| Compound | Space group | Case | Theory | Remark | Result |
|---|---|---|---|---|---|
| TiNi2Zn3 | P4/mmm | - | DFT (PBEsol) | - | min. optical phonon freq. at Γ (imag. as negative) 113.0 cm-1 |
| MoPt7 | I4/mmm | - | MACE-MPA-0 (machine-learned potential) | - | min. optical phonon freq. at Γ (imag. as negative) 74.04 cm-1 |
| La4AsP2Se | P2/m | - | MACE-MPA-0 (machine-learned potential) | - | min. optical phonon freq. at Γ (imag. as negative) 78.21 cm-1 |
| Pt-Zn compound Pt5Zn3 | Pbam | - | DFT (PBEsol) | - | min. optical phonon freq. at Γ (imag. as negative) 40.18 cm-1 |
| W2Cu5Pt7Au2 | I-42m | - | PET-OMat-S (machine-learned potential) | - | min. optical phonon freq. at Γ (imag. as negative) 57.85 cm-1 |
| Na3InCl6 (sodium indium chloride) | R-3 | - | PET-OMAD-S+D3(BJ) (machine-learned potential) | - | min. optical phonon freq. at Γ (imag. as negative) 76.45 cm-1 |
| Sc5Hf3O8 (scandium hafnium oxide) | R-3m | - | SevenNet-l3i5 (machine-learned potential) | - | min. optical phonon freq. at Γ (imag. as negative) -180.1 cm-1 |
| Cr-Co-Sn compound CrCo12Sn3 | P4/mmm | - | SevenNet-l3i5 (machine-learned potential) | - | min. optical phonon freq. at Γ (imag. as negative) -102.5 cm-1 |
| Au-Pt compound Au7Pt | I4/mmm | - | DFT (PBEsol) | - | min. optical phonon freq. at Γ (imag. as negative) 64.40 cm-1 |
| Pt-Ni-Al compound Pt3Ni2Al | Cmmm | - | SevenNet-0 (machine-learned potential) | - | min. optical phonon freq. at Γ (imag. as negative) 57.14 cm-1 |
| MgGeN2 (magnesium germanium nitride) | R-3m | - | hybrid DFT (HSE06) | - | min. optical phonon freq. at Γ (imag. as negative) 221.5 cm-1 |
| Ba4PbO5 (barium lead oxide) | I4/m | - | DFT (PBEsol) | - | min. optical phonon freq. at Γ (imag. as negative) -218.5 cm-1; direction-averaged optical dielectric constant 5.289; n∞ (orientational average) 2.300; birefringence Δn (ne − no) 0.148 |
| CaInBr3 (calcium indium bromide) | Pnma | - | MACE-MPA-0 (machine-learned potential) | - | min. optical phonon freq. at Γ (imag. as negative) 15.56 cm-1 |
| Pt-Cu compound PtCu6 | Fmmm | - | MACE-MPA-0 (machine-learned potential) | - | min. optical phonon freq. at Γ (imag. as negative) -69.43 cm-1 |
| Nb2MoRu4Ag | P4/mmm | - | MACE-MPA-0 (machine-learned potential) | doubtful: it relaxed to a cell whose proportions differ from the given one's by over 8% | min. optical phonon freq. at Γ (imag. as negative) 85.40 cm-1 |
| Hf2W2N3 (hafnium tungsten nitride) | Imm2 | - | MACE-MPA-0 (machine-learned potential) | - | min. optical phonon freq. at Γ (imag. as negative) 65.16 cm-1 |
| KAgZn2F6 | P4/mmm | - | PET-MAD-S 1.6 (machine-learned potential) | - | min. optical phonon freq. at Γ (imag. as negative) 32.04 cm-1 |
| matlockite-type BaFBr | - | - | PBEsol+D3 | - | min. optical phonon freq. at Γ (imag. as negative) 76.05 cm-1 |
| La6YSe8 (lanthanum yttrium selenide) | Fm-3m | - | DFT (r2SCAN) | - | min. optical phonon freq. at Γ (imag. as negative) 66.57 cm-1 |
| Sr-Ag-Ga compound SrAg2Ga3 | P6/mmm | - | PET-OMat-S (machine-learned potential) | - | min. optical phonon freq. at Γ (imag. as negative) 14.72 cm-1 |
| Co-Ni compound CoNi3 | I4/mmm | - | DFT (PBEsol) | - | min. optical phonon freq. at Γ (imag. as negative) 217.4 cm-1 |
| MgZn4SSe4 | I-4m2 | - | DFT (PBEsol) | - | min. optical phonon freq. at Γ (imag. as negative) 45.07 cm-1 |
| TaNb6Co6 | R-3m | - | SevenNet-l3i5 (machine-learned potential) | - | min. optical phonon freq. at Γ (imag. as negative) 47.73 cm-1 |
| CaPd3Si2 (calcium palladium silicide) | P6/mmm | - | SevenNet-l3i5 (machine-learned potential) | - | min. optical phonon freq. at Γ (imag. as negative) 43.59 cm-1 |
| Cr-Pt-Al compound CrPtAl | P6_3/mmc | - | DFT (PBEsol) | not the ground state | min. optical phonon freq. at Γ (imag. as negative) 73.20 cm-1 |
| C36H30N4 | P-1 | - | PET-MAD-S 1.6+D3(BJ) (machine-learned potential) | doubtful: the cell isn't fully relaxed | min. optical phonon freq. at Γ (imag. as negative) 43.08 cm-1 |
| Ti2V2CN3 | Cmmm | - | MACE-MPA-0 (machine-learned potential) | - | min. optical phonon freq. at Γ (imag. as negative) 141.1 cm-1 |
| WTi2IrO8 (tungsten titanium iridium oxide) | Cmm2 | - | PET-OMat-S (machine-learned potential) | - | min. optical phonon freq. at Γ (imag. as negative) 113.4 cm-1 |
| Hg2PbSiAs4 | I-42m | - | PET-OMat-S (machine-learned potential) | - | min. optical phonon freq. at Γ (imag. as negative) 18.95 cm-1 |
| Li2SiSeO6 | R3 | - | PBE0+SOC | - | min. optical phonon freq. at Γ (imag. as negative) 273.3 cm-1 |
| C14H14B2N2O12Pt | P-1 | at 6 GPa | r2SCAN+D3(BJ) | - | min. optical phonon freq. at Γ (imag. as negative) 48.32 cm-1 |
| Ir3GaGe2 | P6/mmm | - | MACE-MPA-0 (machine-learned potential) | - | min. optical phonon freq. at Γ (imag. as negative) -83.85 cm-1 |